Computed values

## C dangling bond (backed by three Si, a C adatom over a second-layer C) with B in place of the C near the interface of SiO2 on the polar faces of 4H-SiC, a-SiO2, 0.4 Å from interface 1 with the Si-terminated (0001) face of 4H-SiC
HSE06 results
remark: one site in one model; a metastable level; this method missed its lab check
(+2/+1) charge transition level above the VBM of 4H-SiC: 0.23 eV
(+1/0) charge transition level above the VBM of 4H-SiC: 0.08 eV

## low-density a-InGaZnO4 model with ρ = 4.75 g·cm⁻³, Ga atom (neighbours O at 1.84, 1.85, 1.89 and 2.02 Å; nearest metal Zn at 2.78 Å; 2.25 Å from the defect) at an O vacancy with one H 4.1 Å away (charge 0; as H on metal; the missing O was bonded to 1 In and 2 Ga; the metals nearest to the vacant site are In at 1.7 Å, Ga at 2.3 Å, Zn at 2.3 Å, Zn at 3.8 Å and Ga at 3.8 Å)
HSE06 on r²SCAN geometries results
remark: not checked against measurements; a learned potential made the glass; this method's Ga and In couplings were 30 to 70% too small in two measured radicals; the isotropic part lacks core polarization; this form is never the stable one in HSE06
⁶⁹Ga Fermi-contact hyperfine constant: 36.9 MHz
⁶⁹Ga principal hyperfine coupling (smallest in magnitude): 20.4 MHz
intermediate-magnitude principal component of the gallium-69 hyperfine interaction: 22.4 MHz
largest-magnitude principal value of the ⁶⁹Ga hyperfine tensor: 67.7 MHz

## AbbA/BaC-stacked HfSSe over GaSe (S, Hf and Se planes from the bottom up), stacking listed bottom to top, anions in uppercase, layers strained to a common in-plane lattice constant
HSE06 on r²SCAN+rVV10 geometries results
remark: not checked against measurements
calculated E_gap: 1.5 eV

## bare, unpassivated (10-10) AlN, Si atom (bonded to 2 H and 2 I, and to N of the surface) of intact adsorbed SiH2I2, areal coverage of 1.08 per square nanometer
r²SCAN+rVV10 results
remark: at best metastable, as a reacted form is lower
Si-H bond length (min): 1.47 angstrom
longest Si–H bond: 1.70 angstrom
Si-I bond length (min): 2.49 angstrom
longest Si–I bond: 2.84 angstrom
d(Si–N_surf): 1.73 angstrom
perpendicular height above the outermost heavy atom of the adsorbate-free substrate: 1.8 angstrom

## pristine (10-10) face of GaN, ordered monolayer of the carboxylic acid C5H10O2 (R-COOH → RCOO* + H*, R = butyl, H* on a surface anion)
optB88-vdW on rev-vdW-DF2 geometries results
remark: not checked against measurements; a small difference, which magnifies errors
reaction energy per additional molecule as coverage goes from 2.43 to 3.04 nm⁻² (negative if favourable): -4.0 eV
reaction energy per additional molecule as coverage goes from 3.04 to 4.06 nm⁻² (negative if favourable): -2.6 eV

## GaP, silicon-hydrogen pair (Si_{Ga}–H_{i}), charge +1, spin 1/2, about C3v symmetry, nucleus: P with 1 Si at 2.24 Å and 3 Ga at 2.38 to 2.41 Å, 4.31 Å from the atom with the most spin, mean of 3 alike
PBEsol on HSE06 geometries results
remark: this charge is never the stable one; the isotropic part lacks core polarization; in a test radical the isotropic part was over 25% off the all-electron value
isotropic ³¹P hyperfine coupling constant: 5.55 MHz
³¹P anisotropic hyperfine coupling constant b (A∥ = a + 2b): 7.61 MHz

## initially unpassivated, dimerized germanium (100) in the buckled p(2×2) structure, after adsorbing 12.5 nitrogen atoms per nm², removal of one surface atom as Ge(g), 1.28 nm² surface cell
rev-vdW-DF2//r²SCAN+rVV10 results
remark: not checked against measurements; a rebuilt layer, which a real surface needn't reach; an upper bound
energy of removal at the most favourable site found, using surface ligands where any are needed: 4.77 eV

## amorphous HfO2 with a surface OH density of 6.7 nm⁻², reaction O-H* + InMe3 → O-InMe2* + CH4 (first ligand exchange), 1.19 nm² supercell
transition-state theory on RPBE//r²SCAN+rVV10 results
remark: r2SCAN+rVV10 missed its lab check on barriers; one patch of a glass that a learned potential made
log10 of the gas-surface reaction rate per available site (s⁻¹) at a reactant partial pressure of 1 Torr and 400 °C: -5.3